First-principles data

gas-phase reaction Al(CH3CH(CH3)O)(CH3)2 + Si(CH3)(OSiH3)3 → Al(CH3)3 + Si(OSiH3)3(OCH(CH3)2), second reactant: a molecular model of a methyl; surface modeled: a low-k organosilicate by transition-state theory with Eckart tunneling on r2SCAN-D4//ωB97X-D3(BJ) (remark: not checked against measurements; another of the model's groups binds in the highest saddle, which may lie too low) => log10 of the high-pressure-limit rate constant (cm³ molecule⁻¹ s⁻¹) at 100 °C -25.7, log10 of the high-pressure-limit rate constant (cm³ molecule⁻¹ s⁻¹) at 200 °C -24.1, log10 of the high-pressure-limit rate constant (cm³ molecule⁻¹ s⁻¹) at 300 °C -23.0, log10 of the high-pressure-limit rate constant (cm³ molecule⁻¹ s⁻¹) at 400 °C -22.2
homogeneous gas reaction in which SiHCl3 and SiH(CH3)3 swap ligands to yield SiH2Cl2 and SiCl(CH3)3 by transition-state theory with Eckart tunneling on PW6B95-D3(BJ)//ωB97X-D3(BJ) (remark: not checked against measurements) => log10 of the high-pressure-limit rate constant (cm³ molecule⁻¹ s⁻¹) at 100 °C -35.3, log10 of the high-pressure-limit rate constant (cm³ molecule⁻¹ s⁻¹) at 200 °C -31.0, log10 of the high-pressure-limit rate constant (cm³ molecule⁻¹ s⁻¹) at 300 °C -28.1, log10 of the high-pressure-limit rate constant (cm³ molecule⁻¹ s⁻¹) at 400 °C -26.1
vapor-phase conversion of SiH2I2 and CH3 into SiHI2 and CH4 by an abstraction mechanism by transition-state theory with Eckart tunneling on PBE0-D3(BJ)//ωB97X-D3(BJ) => log10 of the high-pressure-limit rate constant (cm³ molecule⁻¹ s⁻¹) at 100 °C -12.6, log10 of the high-pressure-limit rate constant (cm³ molecule⁻¹ s⁻¹) at 200 °C -12.5, log10 of the high-pressure-limit rate constant (cm³ molecule⁻¹ s⁻¹) at 300 °C -12.5, log10 of the high-pressure-limit rate constant (cm³ molecule⁻¹ s⁻¹) at 400 °C -12.4
homogeneous gas reaction in which InF3 and BH3 swap ligands to yield InHF2 and BH2F by transition-state theory with Eckart tunneling on PBE0-D3(BJ)//ωB97X-D3(BJ) (remark: not checked against measurements; in ωB97M-V at 300 °C it's limited by collisions, so only an upper bound; overstated, as the saddle lies below the reactants) => log10 of the high-pressure-limit rate constant (cm³ molecule⁻¹ s⁻¹) at 100 °C -9.2, log10 of the high-pressure-limit rate constant (cm³ molecule⁻¹ s⁻¹) at 200 °C -9.2, log10 of the high-pressure-limit rate constant (cm³ molecule⁻¹ s⁻¹) at 300 °C -9.1, log10 of the high-pressure-limit rate constant (cm³ molecule⁻¹ s⁻¹) at 400 °C -9.1
gas-phase reaction Ti(N(CH3)2)4 + Si(OH)(NH2)3 → Ti(OSi(NH2)3)(N(CH3)2)3 + HN(CH3)2, second reactant: a molecular model of a silanol on nitride; surface modeled: silicon nitride by transition-state theory with Eckart tunneling on r2SCAN-D4//ωB97X-D3(BJ) (remark: not checked against measurements; overstated, as the saddle lies below the reactants) => log10 of the high-pressure-limit rate constant (cm³ molecule⁻¹ s⁻¹) at 100 °C -13.9, log10 of the high-pressure-limit rate constant (cm³ molecule⁻¹ s⁻¹) at 200 °C -14.6, log10 of the high-pressure-limit rate constant (cm³ molecule⁻¹ s⁻¹) at 300 °C -15.0, log10 of the high-pressure-limit rate constant (cm³ molecule⁻¹ s⁻¹) at 400 °C -15.2
vapor-phase conversion of AlH(CH3)2 and OH into Al(CH3)2 and H2O by an abstraction mechanism by transition-state theory with Eckart tunneling on ωB97M-V//ωB97X-D3(BJ) (remark: in ωB97M-V at 300 °C it's limited by collisions, so only an upper bound; overstated, as the saddle lies below the reactants) => log10 of the high-pressure-limit rate constant (cm³ molecule⁻¹ s⁻¹) at 100 °C -9.2, log10 of the high-pressure-limit rate constant (cm³ molecule⁻¹ s⁻¹) at 200 °C -9.2, log10 of the high-pressure-limit rate constant (cm³ molecule⁻¹ s⁻¹) at 300 °C -9.1, log10 of the high-pressure-limit rate constant (cm³ molecule⁻¹ s⁻¹) at 400 °C -9.1
homogeneous gas reaction in which Rh(CH2CHCH2)3 and BCl3 swap ligands to yield Rh(CH2CHCH2)2Cl and BCl2CH2CHCH2 by transition-state theory with Eckart tunneling on r2SCAN-D4//ωB97X-D3(BJ) (remark: not checked against measurements; overstated, as the saddle lies below the reactants) => log10 of the high-pressure-limit rate constant (cm³ molecule⁻¹ s⁻¹) at 100 °C -15.6, log10 of the high-pressure-limit rate constant (cm³ molecule⁻¹ s⁻¹) at 200 °C -15.6, log10 of the high-pressure-limit rate constant (cm³ molecule⁻¹ s⁻¹) at 300 °C -15.6, log10 of the high-pressure-limit rate constant (cm³ molecule⁻¹ s⁻¹) at 400 °C -15.6
the gas-phase silylation ZnCl2 + Si2H6 → Zn(SiH3)Cl + SiH3Cl by transition-state theory with Eckart tunneling on r2SCAN-D4//ωB97X-D3(BJ) (remark: not checked against measurements) => log10 of the high-pressure-limit rate constant (cm³ molecule⁻¹ s⁻¹) at 100 °C -27.7, log10 of the high-pressure-limit rate constant (cm³ molecule⁻¹ s⁻¹) at 200 °C -24.6, log10 of the high-pressure-limit rate constant (cm³ molecule⁻¹ s⁻¹) at 300 °C -22.6, log10 of the high-pressure-limit rate constant (cm³ molecule⁻¹ s⁻¹) at 400 °C -21.1
the gas-phase abstraction SiCl(CH3)3 + H → Si(CH3)3 + HCl by transition-state theory with Eckart tunneling on CCSD(T)//ωB97X-D3(BJ) (remark: this method's rates of abstraction were about tenfold off measurements) => log10 of the high-pressure-limit rate constant (cm³ molecule⁻¹ s⁻¹) at 100 °C -23.1, log10 of the high-pressure-limit rate constant (cm³ molecule⁻¹ s⁻¹) at 200 °C -20.5, log10 of the high-pressure-limit rate constant (cm³ molecule⁻¹ s⁻¹) at 300 °C -18.7, log10 of the high-pressure-limit rate constant (cm³ molecule⁻¹ s⁻¹) at 400 °C -17.5
the gas-phase reaction MoOCl4 + SiH(OSiH3)3 → MoO(Si(OSiH3)3)Cl3 + HCl, second reactant: a molecular model of a hydride; surface modeled: silica by transition-state theory with Eckart tunneling on PW6B95-D3(BJ)//ωB97X-D3(BJ) (ωB97X-V for some structures) (remark: not checked against measurements) => log10 of the high-pressure-limit rate constant (cm³ molecule⁻¹ s⁻¹) at 100 °C -28.7, log10 of the high-pressure-limit rate constant (cm³ molecule⁻¹ s⁻¹) at 200 °C -25.8, log10 of the high-pressure-limit rate constant (cm³ molecule⁻¹ s⁻¹) at 300 °C -23.9, log10 of the high-pressure-limit rate constant (cm³ molecule⁻¹ s⁻¹) at 400 °C -22.5
the gas-phase silylation SiH2Cl2 + SiHCl3 → SiHCl2SiCl3 + H2 by transition-state theory with Eckart tunneling on r2SCAN-D4//ωB97X-D3(BJ) (remark: not checked against measurements) => log10 of the high-pressure-limit rate constant (cm³ molecule⁻¹ s⁻¹) at 100 °C -49.0, log10 of the high-pressure-limit rate constant (cm³ molecule⁻¹ s⁻¹) at 200 °C -41.7, log10 of the high-pressure-limit rate constant (cm³ molecule⁻¹ s⁻¹) at 300 °C -36.9, log10 of the high-pressure-limit rate constant (cm³ molecule⁻¹ s⁻¹) at 400 °C -33.5
homogeneous gas reaction in which SiF4 and SiH3N(CH3)2 swap ligands to yield SiF3N(CH3)2 and SiH3F by transition-state theory with Eckart tunneling on r2SCAN-D4//ωB97X-D3(BJ) (remark: not checked against measurements) => log10 of the high-pressure-limit rate constant (cm³ molecule⁻¹ s⁻¹) at 100 °C -20.6, log10 of the high-pressure-limit rate constant (cm³ molecule⁻¹ s⁻¹) at 200 °C -19.5, log10 of the high-pressure-limit rate constant (cm³ molecule⁻¹ s⁻¹) at 300 °C -18.7, log10 of the high-pressure-limit rate constant (cm³ molecule⁻¹ s⁻¹) at 400 °C -18.2